Computed values

| Compound | Symmetry | Method | Calculated band gap [eV] |
|---|---|---|---|
| Ca2Mg(BO3)2 | C2/m, #12 | hybrid DFT (HSE06) | 6.26 |
| CsMn2SnCl8 | P-3, #147 | r2SCAN+U+rVV10 | 0.40 |
| Y2Cu7Zn3 | P2/m, #10 | DFT (r2SCAN) | 0.00 |
| AgAuBr2 | C2/m, #12 | hybrid DFT (HSE06) | 2.76 |